Simulation summary

Within DFT (r2SCAN), Y3MgCo8 (R3m, No. 160) is found to have a calculated E_gap of 0.00 eV.
Within hybrid DFT (HSE06), Rb3Ag2FeCl9 (P-3m1, No. 164) is found to have a calculated E_gap of 0.00 eV.
Within DFT (r2SCAN), Sc6GeAs2Se3 (C2/m, No. 12) is found to have a calculated E_gap of 0.00 eV.
Within hybrid DFT (HSE06), C11H7ClFN3O (P-1, No. 2) is found to have a calculated E_gap of 4.15 eV.
Ag3TeS3Br (R3m) was studied in hybrid DFT (HSE06), where its calculated E_gap equals 2.14 eV.
Bi3Pt3O11 (Pn-3, No. 201) was studied in DFT (r2SCAN), where its calculated E_gap equals 0.00 eV.
Within hybrid DFT (HSE06), C17H16N2 (I41, No. 80) is found to have a calculated E_gap of 4.25 eV.
Within DFT (r2SCAN), La2CoPdN (P4/mmm, No. 123) is found to have a calculated E_gap of 0.00 eV.
EuMg3SiN4 (I41/a, No. 88) was studied in hybrid DFT (HSE06), where its calculated E_gap equals 2.13 eV.
Within hybrid DFT (HSE06), BaCdSb (C2/m, No. 12) is found to have a calculated E_gap of 0.71 eV.
MgTeO3·6H2O (R3, No. 146) was studied in hybrid DFT (HSE06), where its calculated E_gap equals 5.79 eV.
Within hybrid DFT (HSE06), NaAg3F4 (Pmmn) is found to have a calculated E_gap of 1.95 eV.